DFT results

SnGeSe2 in Pmn2_1, #31, +1.6% biaxial strain in the (010) plane
functional: rev-vdW-DF2
a-axis length: 4.097 Å
unit cell dimension b: 11.20 Å
c-axis length: 4.524 Å
ρ: 5.590 g/cm3
mean nearest-neighbor separation: 2.684 Å
shortest bond length from Ge to its first coordination sphere: 2.582 Å

Pd3Cu in I4/mmm
functional: DFT-PBEsol
a-axis length: 3.790 Å
c-axis length: 7.708 Å
ρ: 11.48 g/cm3
mean nearest-neighbor separation: 2.680 Å

Ru5Pt in Pmmn, +1.5% biaxial strain in the (001) plane
functional: DFT-r2SCAN
a-axis length: 2.765 Å
unit cell dimension b: 13.12 Å
c-axis length: 4.665 Å
ρ: 13.74 g/cm3
mean nearest-neighbor separation: 2.648 Å
shortest bond length from Ru to its first coordination sphere: 2.611 Å

SrGdAgGe3 in Fddd, #70
functional: PBE+U
a-axis length: 8.697 Å
unit cell dimension b: 14.99 Å
c-axis length: 17.53 Å